DFT results

- free-standing (101) slab of polar orthorhombic (Pca21) Hf₀.₅Zr₀.₅O₂ with 4 cation layers, spontaneous polarization along c, Hf/Zr/Hf/Zr plane sequence, 3 H₂O/37 Å² adsorbed on each face, 1 H⁺/37 Å² shifted from the + face to the − face: one-shot HSE06 on r²SCAN+rVV10 orbitals and geometries (remark: not checked against measurements; sensitive to the arrangement of H; the k-mesh can miss a band edge) ionization potential E_vac − E_VBM at the positively polarized surface 7.65 eV, IP on the negative side of the polarization 6.53 eV, P+ surface electron affinity 1.89 eV, EA of the negatively polarized surface 0.77 eV, calculated band gap (counting any surface states) 5.76 eV
- free-standing (001) slab of polar orthorhombic (Pca21) HfO₂ with 7 cation layers, bulk polarization along c, pristine surfaces, named by the polarization of the unrelaxed slab: HSE06 on r²SCAN+rVV10 geometries (remark: not checked against measurements; the film left that phase as it relaxed, and what it became depends on the search; the k-mesh can miss a band edge) ionization potential E_vac − E_VBM at the positively polarized surface 8.15 eV, IP on the negative side of the polarization 8.21 eV, P+ surface electron affinity 2.84 eV, EA of the negatively polarized surface 2.91 eV, calculated band gap (counting any surface states) 5.30 eV